[RPBE on r2SCAN geometries] rearranged form of amorphous HfO2 with F, recoil ejection of O from the surface, kick along the outward normal to the O atom, which has 3 O-Hf bonds to the surface and lies 3.15 Å below the highest atom, 1.19 nm² cell at 0 K (remark: not checked against measurements; a learned potential made the glass): energy to remove a neutral O atom to infinity without relaxation = 8.87 eV